Task: estimate the r2SCAN meta-GGA result for PbTa2V2O11 (R-3m, no. 166).
Answer: bulk modulus B 107 GPa

Task: estimate the r2SCAN meta-GGA result for SrLa14Y (P4/mmm, no. 123).
Answer: bulk modulus B 22 GPa

Q: What does r2SCAN meta-GGA give for NbIrP (P-62m)?
A: The bulk modulus B is 253 GPa.

Q: What does r2SCAN meta-GGA give for PrAg2Ge2 (I4/mmm, no. 139)?
A: The bulk modulus B is 90 GPa.

Q: What does r2SCAN meta-GGA give for Sc2Rh2Ga3 (C2/m, no. 12)?
A: The bulk modulus B is 124 GPa.

Q: What does r2SCAN+rVV10 give for C16H39NaO6Si3 (R3, no. 146)?
A: The bulk modulus B is 8 GPa.

Task: estimate the r2SCAN meta-GGA result for Mg8PtIn2 (Immm, no. 71).
Answer: bulk modulus B 48 GPa

Q: What does r2SCAN meta-GGA give for YCr2Si2 (I4/mmm, no. 139)?
A: The bulk modulus B is 101 GPa.

Task: estimate the r2SCAN meta-GGA result for Ti5Ru (P4/mmm, no. 123).
Answer: bulk modulus B 132 GPa

Task: estimate the r2SCAN meta-GGA result for Ni5GaAl2 (Cmmm).
Answer: bulk modulus B 189 GPa

Task: estimate the r2SCAN+U result for NiPO4 (Pnma, no. 62).
Answer: bulk modulus B 67 GPa

Task: estimate the r2SCAN meta-GGA result for CoAsTe (P21/c).
Answer: bulk modulus B 112 GPa

Task: estimate the r2SCAN meta-GGA result for La2RhZn (P21/m, no. 11).
Answer: bulk modulus B 54 GPa

Q: What does r2SCAN meta-GGA give for Nd2(C2O4)(HPO3)2·4H2O (P-1, no. 2)?
A: The bulk modulus B is 40 GPa.

Q: What does r2SCAN meta-GGA give for MgPdPtIn (F-43m, no. 216)?
A: The bulk modulus B is 137 GPa.

Q: What does r2SCAN meta-GGA give for Zr5VSb2 (I4/mcm, no. 140)?
A: The bulk modulus B is 105 GPa.

Q: What does r2SCAN meta-GGA give for La2MgNbO6 (P21/c, no. 14)?
A: The bulk modulus B is 155 GPa.

Task: estimate the r2SCAN meta-GGA result for Y4CuGe8 (Pmm2).
Answer: bulk modulus B 83 GPa

Q: What does r2SCAN meta-GGA give for CaMg11Pd (C2/m, no. 12)?
A: The bulk modulus B is 42 GPa.

Q: What does r2SCAN+rVV10 give for Ca2Co (C2/m, no. 12)?
A: The bulk modulus B is 20 GPa.

Q: What does r2SCAN meta-GGA give for Mn3SnC (Pm-3m, no. 221)?
A: The bulk modulus B is 94 GPa.

Q: What does r2SCAN meta-GGA give for ordered Ge0.5Si0.5 (P-6m2, no. 187)?
A: The bulk modulus B is 84 GPa.

Q: What does r2SCAN meta-GGA give for ScVGe (I4/mmm)?
A: The bulk modulus B is 97 GPa.

Task: estimate the r2SCAN meta-GGA result for V (Im-3m).
Answer: bulk modulus B 194 GPa
When V (Im-3m) is measured, the bulk modulus is 162 GPa.